DFT results

* Si(111), with one H on each top Si atom, reaction Si-H* + Hf(NEtMe)4 → Si-Hf(NEtMe)3* + HNEtMe (ligand exchange on a hydrogen-ended surface), 1.15 nm² cell: transition-state theory on r²SCAN+rVV10 (remark: not checked against measurements; crowded by its periodic images; the products lie above the transition state) log10 of the rate constant in s⁻¹ from the adsorbed state at 100 °C 4.6, log10 of the rate constant in s⁻¹ from the adsorbed state at 200 °C 6.3, log10 of the rate constant in s⁻¹ from the adsorbed state at 300 °C 7.5, log10 of the rate constant in s⁻¹ from the adsorbed state at 400 °C 8.3
* H-covered Si(001)-2×1, reaction GaCl3(g) + H* → GaCl2* + HCl(g) (exchange with a surface group; the two bonds swap partners) at a surface Ge atom next to Ge, 2.36 nm² cell: transition-state theory on rev-vdW-DF2//r²SCAN+rVV10 (remark: not checked against measurements) log10 of the rate constant in s⁻¹ from the adsorbed state at 800 °C 8.6, log10 of the rate constant in s⁻¹ from the adsorbed state at 1000 °C 9.4